Calculated properties

We ran DD-PBE0 on HSE06 geometries on Li on Zn's site next to S on O's site in wurtzite ZnO (P63mc) (charge 0, spin 1/2, about Cs symmetry, nucleus: Zn with 3 O at 1.94 to 1.95 Å and 1 S at 2.28 Å, 2.28 Å from the atom with the most spin, mean of 2 alike) (remark: this charge is never the stable one; the isotropic part lacks core polarization) and found that its isotropic hyperfine coupling constant of ⁶⁷Zn is -13.7 MHz and its b(⁶⁷Zn) (hyperfine convention A∥ = a + 2b) is -1.71 MHz.
When the reaction Si-H* + Cu(hfac)2 → Si-Cu(hfac)* + Hhfac (ligand exchange on a hydrogen-ended surface) on Si(100)-2×1 with both atoms of every dimer capped by a single H (periodic surface cell, 1.18 nm²) is calculated with rev-vdW-DF2//r²SCAN+rVV10 (remark: not checked against measurements), the adsorption energy before reaction (negative if bound) is -0.74 eV, the reaction energy ΔE, separated reactants → separated products is 0.21 eV, the ΔE_rxn from the separated reactants to the separated products, at the most favourable site found is 0.02 eV, the reaction energy ΔE, separated reactants → adsorbed products (before desorption) is -0.40 eV and the product desorption energy is 0.61 eV.
When a Zn atom (bonded to 4 O; 3.55 Å from the defect) at an O vacancy holding one H (charge -1; as H on metal; the missing O was bonded to 2 In and 2 Zn; nearest metals In at 1.9 Å, Zn at 2.1 Å, Zn at 2.1 Å, In at 2.2 Å and Zn at 3.5 Å) in a-InZnO (In:Zn = 1:2) is calculated with r2SCAN (remark: not checked against measurements; a learned potential made the glass; it may ionize in a larger cell; metals trap two of the electrons, and in HSE06 such forms are almost never as stable as charge +1; without the cell's charged background, about 0.2 eV higher per unit of positive charge; with the core hole its sign may differ), the initial-state chemical shift of the Zn 1s binding energy from its mean in the defect-free film is -0.23 eV and the ΔEB(Zn 1s, initial state) with respect to the same site in the defect-free cell is 0.02 eV.
We ran rev-vdW-DF2//r²SCAN+rVV10 on the reaction O(surface) + H2S(g) → S(surface) + H2O(g) on initially bare α-MoO3(010), after replacing 0.8 O per nm² by S (1.29 nm² cell) (remark: not checked against measurements; the slab may be too thin) and found that its coverage-averaged reaction energy, 0 → this coverage is -0.14 eV.
When an In atom (neighbours O at 1.99, 2.09, 2.12 and 2.49 Å; H at 1.77 Å; nearest metal Zn at 2.94 Å; 1.77 Å from the defect) at an O vacancy holding one H (charge +1; as H on metal; the missing O was bonded to 2 In and 2 Zn; nearest metals In at 1.8 Å, In at 2.1 Å, Zn at 2.4 Å, Zn at 2.7 Å and Zn at 2.9 Å) in amorphous mixed oxide of indium, gallium and zinc in the atomic proportions 5:1:6 is calculated with HSE06 ΔSCF on r²SCAN geometries (remark: not checked against measurements; a learned potential made the glass; includes a lasting rearrangement of the glass; without the cell's charged background, about 0.2 eV higher per unit of positive charge), the In 3d core-level binding energy shift relative to the In average in the defect-free film is 0.14 eV.
We ran DD-r²SCAN on a P_Al center in AlN (total magnetic moment 1 μB for q = +1 and 0 μB for q = 0, metastable configuration at q = +1) (remark: one charge is never the lowest (negative U)) and found that its mass-weighted structural difference ΔQ = (Σ mi ΔR_i²)^½ between charge states +1 and 0 is 2.58 amu^½ Å and its max. atomic displacement, +1/0 is 0.52 Å.
When N replacing O near the interface of an amorphous SiO2 layer on amorphous InGaZnO4 (at a depth of 0.3 Å in amorphous SiO2 from interface 1, with 1 In, 1 Si and 1 Zn nearest neighbors) is calculated with HSE06 (remark: one site in one model), the net spin polarization N↑ − N↓ in charge state +1 is 0.00 Bohr magnetons, the d_min of the N atom (bond to O, q = +1) is 1.473 Å and the intrinsic atomic orbital charge, N atom, q = +1 is -0.75 e.
We ran ωB97M(2) with measured sublimation enthalpies and rev-vdW-DF2's formation energy of the solid on the reaction Ti(N(CH3)2)3Cp(g) + 2/3 Si3H8(g) → TiSi2(s) + CpH(g) + 3 CH3NCH2(g) + 11/3 H2(g) (remark: the same calculation in ωB97M-V missed its lab check) and found that its ΔH_rxn(298 K) is 3.13 eV.
When monolayer MoTe2 with an adsorbed Fe_3 cluster (most stable structure located, not reacted with the substrate) is calculated with r²SCAN+rVV10 (remark: this method missed its lab check; an atom lies within the surface; includes the cost of raising sunken adatoms to the surface; rests on an intact structure that is metastable against reacting with the surface), the cluster binding energy per atom vs. separated adatoms on the surface (positive = bound) is -0.86 eV and the single-atom removal energy, referenced to an isolated adatom on the surface is -0.50 eV.
We ran HISS on the V_O-La_Zr associate in HfO4Zr (#7) (O site, 1 Hf + 2 Zr neighbours at a mean 2.11 Å, net moment 1 μB at charge 0 and 0 μB at charge -1) (remark: the host also self-traps holes; such values missed their lab check) and found that its free-to-bound emission linewidth at 0 K (hole capture in charge state -1) is 0.50 eV.
When interstitial H near the HfO2/Si(001) interface (0.6 Å into the amorphous HfO2 from interface 2, the lower (001) face of Si against HfO2, bonded to 1 O at charge +1, bonded to 1 Si at charge -1, Fermi level at the VBM of Si, against H2 molecules) is calculated with HISS (remark: one site in one model; not checked against measurements), the defect formation energy E_f for q = +1 is -0.70 eV, the defect formation energy E_f for q = 0 is 1.25 eV and the defect formation energy E_f for q = -1 is 1.31 eV.
We ran r²SCAN on r²SCAN+rVV10 geometries on one HCl molecule in amorphous TiSi2O6 (at one cell's lowest site, centred 2.46 Å from the nearest atom of the undisturbed glass, closest contact H to O 1.63 Å) (remark: not checked against measurements; a learned potential made the glass; for the intact gas, which may also react with the glass) and found that its gas insertion energy E_ins (w.r.t. the free gas, negative for binding) is 0.02 eV.